{"formula": "the gas-phase reaction MoO2I2 → MoO2I + I", "xc": "a collision-limit estimate on ωB97M-V//PBE0-D3(BJ) with Lindemann falloff", "remark": "not checked against measurements", "common logarithm of an upper bound to k in s⁻¹ at 300 °C, N2 bath gas at 100 Pa": -8.4}
{"formula": "gaseous AlCl(OSiMe3)", "case": "name: chloro(trimethylsiloxo)aluminium", "xc": "binary-encounter-Bethe (BEB) theory on Hartree-Fock orbitals with an ωB97M-V threshold", "remark": "not checked against measurements", "σ_max (total electron-impact ionization) [Å²]": 18.7, "electron energy at the peak of the ionisation cross section [eV]": 72}
{"formula": "4H-silicon carbide", "case": "Ti interstitial (Ti_i), 4H polytype, charge +1, spin 3/2, about C3v symmetry, nucleus: Si with 4 C at 1.88 to 1.89 Å, 3.68 Å from the atom with the most spin, mean of 3 alike", "xc": "HSE", "remark": "the isotropic part lacks core polarization", "isotropic hyperfine constant a(²⁹Si) [MHz]": -4.15, "²⁹Si dipolar hyperfine coupling T (A∥ = a_iso + 2T) [MHz]": -0.42}
{"formula": "low-density amorphous structure of InGaZnO4 at 4.75 grams per cubic centimetre", "case": "Zn atom (bonded to 4 O; 2.82 Å from the defect) at an O vacancy holding one H (charge +1; as H on metal; the missing O was bonded to 1 Ga and 2 Zn; nearest metals Ga at 1.8 Å, Zn at 2.1 Å, Zn at 2.8 Å, In at 3.1 Å and Ga at 3.7 Å)", "xc": "LAK on r²SCAN geometries", "remark": "such values missed their lab check; a learned potential made the glass", "C_Q(⁶⁷Zn) [MHz]": 26.1}